First-principles data

| crystal | symmetry | case | theory | remark | result |
|---|---|---|---|---|---|
| formation of [Co(CH₂N₅)₂(H₂O)₄] from [Co(CH₂N₅)(H₂O)₅]⁺ and CH₂N₅⁻ in aqueous solution with loss of H₂O | - | ligand, in any protonation state: 5-aminotetrazolate | r²SCAN-D4/SMD//B3LYP-D4 with no outer waters | the same calculation in ωB97M-V/SMD missed its lab check; the method's mean absolute error on like measurements is 8.8 log units | log10 of the complex formation constant at 25 °C 5.3 |
| alpha-alumina | R-3c | substitutional Se on the O site, M_tot = 0 μ_B at q = +4, M_tot = 1 μ_B at q = +3 | DFT-r2SCAN | it has rearranged away from the named sites; one charge is never the lowest (negative U); an unsure charge correction; from an extrapolated curve; such barriers missed their lab check, and real ones can be far lower | height of the crossing point above the initial-state minimum in the configuration coordinate diagram, electron capture at q = +4 2.36 eV |
| amorphous In-Ga-Zn oxide (In:Ga:Zn = 5:1:3) | - | Zn atom (bonded to 4 O; to 5 O without the defect; 2.18 Å from the defect) at an O vacancy holding two H (charge 0; as two H on metals; the missing O was bonded to 2 In and 1 Zn; nearest metals In at 2.1 Å, In at 2.1 Å, Zn at 2.2 Å, In at 3.2 Å and Zn at 3.2 Å) | HSE06 on r²SCAN geometries | such values missed their lab check; a learned potential made the glass | C_Q(⁶⁷Zn) -25.7 MHz |
| clean (0001) facet of Ru | - | inhibitor layer of trimethylamine (bound by NMe3 → C3H8N* + ½ H2), simulation cell cross-section 1.57 nm² | RPBE//r²SCAN+rVV10 | r2SCAN+rVV10 missed its lab check on layers' densities and losses | reaction energy per additional molecule on increasing the coverage from 0 to 0.6 nm⁻² 0.21 eV; reaction energy per additional molecule on increasing the coverage from 0.6 to 1.3 nm⁻² 0.39 eV; reaction energy per additional molecule on increasing the coverage from 1.3 to 1.9 nm⁻² 0.50 eV; reaction energy per additional molecule on increasing the coverage from 1.9 to 2.5 nm⁻² 0.78 eV; reaction energy per additional molecule on increasing the coverage from 2.5 to 3.2 nm⁻² 1.57 eV |
| layer of adsorbed NH on silicon-terminated TiSi₂ (111) with the C54 structure (Strukturbericht) | - | cell cross-section 1.36 nm^2 | optB88-vdW//rev-vdW-DF2 | not checked against measurements | integral formation energy per adsorbate at 0.7 nm⁻², NH₃(g)/H₂(g) references -0.54 eV |
| cubic Al₃Zr (zirconium trialuminide) | Pm-3m | N at an interstitial site | RPBE + defect scattering theory | not checked against measurements | residual resistivity per atomic percent in the dilute limit 9.44 μΩ cm per at.% |
| clean (110) facet of W | - | reaction Si(OH)(OtBu)3 → Si(OH)(OtBu)2* + OtBu* (Si(OH)(OtBu)3 = tris(tert-butoxy)(hydroxy)silane), at a gas pressure of 10 Pa, in a 1.13 nm² simulation cell | transition-state theory on r²SCAN+rVV10 | this method missed its lab check on sticking probabilities; crowded by its periodic images; the adsorbed molecule has a nearly broken bond; with estimated vibrations | common logarithm of the net per-site reaction rate in s⁻¹ at 150 °C, competition from other reactions ignored 4.2; common logarithm of the net per-site reaction rate in s⁻¹ at 250 °C, competition from other reactions ignored 4.2; common logarithm of the net per-site reaction rate in s⁻¹ at 350 °C, competition from other reactions ignored 4.1; common logarithm of the net per-site reaction rate in s⁻¹ at 450 °C, competition from other reactions ignored 4.1 |
| 2H-molybdenum disulfide | - | substitutional Gd on the Mo site, using elemental reference phases for the atomic chemical potentials | r²SCAN+rVV10 with HSE06 band edges | not converged with the cell's size; the guest's 4f shell is frozen; not checked against measurements | formation energy with the Fermi level at midgap 0.54 eV; equilibrium charge state for a mid-gap Fermi level -1 e |
| α-cristobalite SiO2(101) with 4.9 single silanols per nm² | - | C atom (in C4H11OSi; bonded to 3 H and C) of the adsorbed product of the step O-H* + SiMe3(OEt) → O-SiMe2(OEt)* + CH4, coverage 0.61 per nm² | r²SCAN on r²SCAN+rVV10 geometries | the product may have lower forms | ground-state Bader charge of C 0.10 e; net Bader charge of the core-ionized carbon atom, core-hole charge included -1.08 e; Bader electrons gained by the adsorbate upon core-hole creation (overestimates the charge transfer) 0.06 |
| cubic CoSi₂ (cobalt disilicide) | Fm-3m | fluorite structure, uniaxial tension along [210], all other stress components relaxed | DFT-r2SCAN | - | minimum eigenvalue of the acoustic tensor at 7.5% tensile strain 37.9 GPa; minimum eigenvalue of the acoustic tensor at 10% tensile strain 28.2 GPa |
| amorphous SiO₂ layer between (001)-oriented TaN electrodes with an additional 4.0 oxygen atoms per square nanometre | - | O atom (bonded to 1 Si at 1.65 Å and 1 Ta at 1.92 Å with an angle of 156°; 2.2 Å into the amorphous SiO2 from the electrode's outer plane) in a stack | PBEsol ΔSCF on r²SCAN geometries | atoms' shifts narrowly missed their lab check; one small model of the interface; the oxide's binding energies are probably too high | oxygen 1s photoelectron binding energy E_b below the Fermi level, calibrated to one experimental reference line 531.24 eV |
| fault with slip vector ½ × 1/6[11-2] on (111) in a random fcc Al₀.₉₁₇Cu₀.₀₈₃ alloy | - | neglecting segregation | RPBE on r²SCAN geometries | not checked against measurements | generalized stacking-fault energy γ_GSF 151 mJ/m² |
| vacancy-compensated Ni-doped Pca2₁ HfO₂, Ni on 3.12% of cation sites and vacancies on 1.56% of O sites | - | zero stress, single Hf₃₁NiO₆₃ SQS, single domain, axis 1 ∥ long axis, axis 3 ∥ P (fluorite reference) | DFT-HSE06 | not checked against measurements | second-order elastic constant C11 358 GPa; second-order elastic constant C22 404 GPa; second-order elastic constant C33 405 GPa; second-order elastic constant C23 130 GPa; second-order elastic constant C13 104 GPa; second-order elastic constant C12 135 GPa |
| amorphous hydrogenated silicon carbonitride (a-SiCN:H) containing 39 at.% hydrogen (Si₃₆N₂₂C₂₈H₅₄ model) | - | reaction Si-H + NH3 → Si-NH2 + H2 of one molecule with one Si-H bond, attack at Si bearing 1 H, 1 N and 2 C, leaving H attached to 1 Si, at one 1.49 Å bond selected for a low-energy TS | r²SCAN on r²SCAN+rVV10 geometries | the same calculation in r2SCAN+rVV10 missed its lab check on reaction energies; the glass is a bond-switching model | reaction energy E_rxn (w.r.t. the isolated molecule and bare glass, by-product outgassed, negative if downhill) -0.48 eV |
| clean (111) facet of Cu | - | reaction Ru(EtCp)2 → Ru(EtCp)* + EtCp* (Ru(EtCp)2 = bis(ethylcyclopentadienyl)ruthenium) at a full inhibitor layer of butylamine (bound by BuNH2 → C4H10N* + ½ H2; 6.1 per nm²), at a gas pressure of 10 Pa, in a 1.48 nm² simulation cell | transition-state theory on optB88-vdW//r²SCAN+rVV10 | not checked against measurements; a surface atom is drawn up, over an unknown barrier; from a constrained structure, not a true saddle; its electronic state is in doubt; the final products' energy is unknown; with estimated vibrations | common logarithm of the net per-site reaction rate in s⁻¹ at 150 °C, competition from other reactions ignored -42.0; common logarithm of the net per-site reaction rate in s⁻¹ at 250 °C, competition from other reactions ignored -34.1; common logarithm of the net per-site reaction rate in s⁻¹ at 350 °C, competition from other reactions ignored -28.7 |
| In₂O₃ (Ia-3) at a substitutional Hf doping level of 1.9×10²¹/cm³ (6.25% of In positions) | - | neutral dopants periodically arranged on sites of symmetry 2 with 6-fold oxygen coordination, undoped lattice constants from r2SCAN, SOC omitted | LAK on r²SCAN geometries | not checked against measurements; another form is close in energy, and other methods may prefer it | free electrons per dopant 1 |
| monoclinic ordered In₀.₁₂₅Al₀.₈₇₅N | Cm | substitutional Br on the N site, ordered compound, not a random alloy, Wyckoff site 2a, 4 × Al at d_avg = 1.94 Å | DFT-r2SCAN | this charge state isn't settled | r_min(Br–Al), charge state q = +1 2.41 Å; off-center displacement of Br (charge state +1) 0.10 Å |
| reaction InH(OH₂)(g) → InH(g) + H₂O(g) | - | - | CCSD(T)//ωB97X-D3(BJ) | not checked against measurements | dissociation energy at 0 K 0.24 eV |
| the reaction Ti(N(CH3)2)* + H* → Ti* + HN(CH3)2* on N/Ti-terminated TiN(100) | - | - | harmonic transition-state theory on RPBE//rev-vdW-DF2 | the saddle is only one stage's, and another may be higher; DFT didn't follow the whole path | log10(k_f/s⁻¹) at 200 °C, per site at unit coverages 2.7; log10(k_f/s⁻¹) at 300 °C, per site at unit coverages 4.7; log10(k_f/s⁻¹) at 400 °C, per site at unit coverages 6.1; log10 of the reverse rate constant in s⁻¹ at 300 °C, per site at unit coverages 11.5 |
| wurtzite Al₀.₇₅Sc₀.₂₅N with 16.7% Ga on the cation sublattice | - | (0001) film, biaxial strain ε = -3%, one Al₂₈Sc₁₂Ga₈N₄₈ quasirandom cell, lowest-lying unconstrained +P to −P path found, 48 f.u. | HSE06 on r²SCAN+rVV10 geometries | not checked against measurements | polarisation switching barrier 89.4 meV per formula unit |
| bixbyite indium oxide | Ia-3 | defect pair of substitutional N on the O site and substitutional Si on the In site, charge +1, spin 1/2, on the In site with 6 O at a mean 2.19 Å, about C1 symmetry, nucleus: Si with 4 O at 1.68 to 1.69 Å, part of the defect, 2.82 Å from the atom with the most spin | r²SCAN on HSE06 geometries | this charge is never the stable one; the isotropic part lacks core polarization | isotropic HFCC of ²⁹Si 6.76 MHz; axial component b of the ²⁹Si hyperfine tensor (A∥ = a + 2b) -0.27 MHz |
| zinc-blende InSb | F-43m | O on Sb's site | DD-RSH-CAM | a further charge may be stable; this method missed its lab check | highest stable charge state 1 e; lowest thermodynamically stable charge state 0.00 e |
| orthorhombic Ni₂Si (dinickel silicide) | Pnma | complex of one Si atom on an Ni site and one Ni vacancy | RPBE | the same calculation in r2SCAN missed its lab check on diffusion in compounds | E_m along c 1.25 eV; defect formation energy plus migration barrier along the c axis, stoichiometric crystal at 300 °C 4.04 eV; c-direction migration barrier E_m (reference: lowest metastable intermediate on the path) 1.14 eV |
| reaction AlH2(acac)* → AlH(acac)* + H* on Al/Sc-terminated Al3Sc(111) | - | acac: acetylacetonate | rev-vdW-DF2 | this method missed its lab check | activation barrier relative to the adsorbed reactant 0.27 eV; apparent activation energy relative to the gas-phase reactant -1.50 eV |
| wurtzite AlN with 33.3% Lu on the cation sublattice | - | (0001)-oriented film at -2% epitaxial strain, biaxial, one Al₃₂Lu₁₆N₄₈ special quasirandom structure, uniform switching through the hexagonal layered (h-BN-type) phase | r²SCAN+rVV10 | - | anion switching displacement relative to the cations (mean) 1.222 Å; anion effective charge Z_eff averaged over its displacement -2.94 e |
| lone Li atom on a free-standing 1H-MoS₂ sheet, one layer thick, with Nb substituting for one Mo | - | - | HSE06+rVV10 on r²SCAN+rVV10 geometries | the same calculation in r2SCAN+rVV10 missed its lab check | binding energy at the most stable site, relative to the free atom (positive = bound) 3.93 eV; saddle-point energy for passing through, measured from the free-atom limit 1.40 eV; energy at the most stable site relative to an adatom on the pristine sheet -2.00 eV; energy change from an adatom on the pristine sheet to the transition state for crossing the sheet 3.33 eV |
| amorphous-phase InGaZnO₄ | - | In atom (neighbours O at 2.08, 2.10, 2.13, 2.15 and 2.16 Å; nearest metal Zn at 2.94 Å; 4.05 Å from the defect) at interstitial H (charge 0; as H on metal; nearest metals Zn at 1.6 Å, In at 2.0 Å, Zn at 2.5 Å, Zn at 2.7 Å and Ga at 3.0 Å) | LAK on r²SCAN geometries | a learned potential made the glass; the structure isn't a minimum in HSE06; this form is never the stable one in HSE06 | N_s↑ − N_s↓ in the atom's PAW sphere -0.002 electrons; p-electron spin moment of the atom within its PAW sphere -0.001 electrons; d spin density integrated over the atom's PAW sphere 0.001 electrons |
| gaseous Se(SH)⁻ | - | singlet, anion of: (sulfanyl)selenium | ωB97X-D3(BJ) | - | ω_1 (harmonic, 3 modes in ascending order) 395 1/cm; ω_2 (harmonic, 3 modes in ascending order) 794 1/cm; ω_3 (harmonic, 3 modes in ascending order) 2701 1/cm |
| gas-phase dissociative ionization e⁻ + HfF4(SMe2) → HfF4 + Me2S⁺ + 2 e⁻ | - | - | B2GP-PLYP-D3(BJ)//ωB97X-D3(BJ) | not checked against measurements | 0 K thermochemical threshold energy 9.37 eV |
| borophosphosilicate glass with three B and two P to 14 Si (modelled as Si28B6P4O75) | - | reaction P-O + NH3 → P-NH2 + H-O of one molecule with one P-O bond, at one 1.56 Å bond picked as typical, with the attacked P bonded to 4 O, and the leaving O to 1 P and 1 Si at an angle of 151° to the bond | PBE0-D3(BJ) on r²SCAN+rVV10 geometries | not checked against measurements; the glass is a bond-switching model | initial-state energy (molecule next to the bond) referenced to the free gas and the bare glass -0.31 eV |
| RuCp2 adsorbed on bare MgO(100) | - | coverage 0.71 per nm², intact | RPBE-D3//r²SCAN+rVV10 | not checked against measurements | E_slab+ads − E_slab − E_ads,free -0.83 eV |
| Al₀.₂₅Ga₀.₇₅N/SiO₂ heterostructure formed on the polar surfaces of Al₀.₂₅Ga₀.₇₅N | - | Si atom (bonded to 4 O at 1.61 to 1.64 Å; 5.7 Å into the amorphous SiO2 from the interface at the N face (000-1) of Al0.25Ga0.75N) in a stack | PBEsol ΔSCF on HSE06 geometries | atoms' shifts narrowly missed their lab check; one small model of the interface; the frozen core made Si's shifts 12% too large in test molecules | Si 2p core-level shift with respect to the mean binding energy in the a-SiO₂ interior 0.25 eV; Si 2p binding-energy shift in the initial-state approximation, referenced to the mean line inside the amorphous SiO₂ layer 0.28 eV; Si 2p final-state shift vs. the mean BE inside the a-SiO₂ layer -0.03 eV |